cubic ordered Ga₀.₇₅Al₀.₂₅P (P4̄3m, cubic), W(Al) defect, atomically ordered alloy; DD-RSH-CAM; distance between W and its nearest neighbor P in the 0 charge state 2.35 Å; tungsten displacement from the lattice site in the 0 charge state 0.01 Å; distance between W and its nearest neighbor P in the -1 charge state 2.34 Å; tungsten displacement from the lattice site in the -1 charge state 0.01 Å